First-principles data

AgPSe (#62), (1 0 0) surface, 12.3 Å film | MS-PBEl | work function: 4.3 eV
Ti4CoCu3 (I4mm), neutral Ti vacancy (site 1 of 3), 32-atom cell, from the pure elements | PET-OMAD-S (machine-learned potential) | formation energy: 3.4 eV
Zn4Sn2SiGeN8 (#6) | PBEsol | mean electron effective mass: 0.15 m_e
ZnHfN2 (#122), (1 1 0) surface, 5.0 Å film | r2SCAN | electron affinity: 2.5 eV
ScIn2N3 (#156), (11-20) surface, 5.2 Å film | HSE06 | ionization energy: 5.1 eV
Sc4GeO8 (C2/m), (100) surface, 10.1 Å film | r2SCAN+D3(BJ) | ionization energy: 8.5 eV
Ca2Cr3O8 (#12), (1 1 0) surface, 10.2 Å film | PBEsol | net magnetic moment: 0.5 μB/atom
LaAuAgGe2 (#119), (1 0 0) surface, 4.4 Å film | HSE06 | density of states within about 0.2 eV of the Fermi level: 0.340 states/eV per atom
Ni3Cu4 (#12), (1 0 0) surface, 12.3 Å film | PET-OMat-S (machine-learned potential) | surface energy: 1.9 J/m2
RhCo2Pt (#119), (1 0 0) surface, 5.5 Å film | HISS (remark: doubtful) | spin polarisation near the Fermi level: 9.68 %
BaCaCoNaN (#74) | r2SCAN | density of states within about 0.4 eV of the Fermi level: 0.539 states/eV per atom
HgBiAs, (11-20) film, about 8 Å thick | HSE12s (remark: doubtful: this k-mesh is coarse for a metal) | electron affinity: 3.7 eV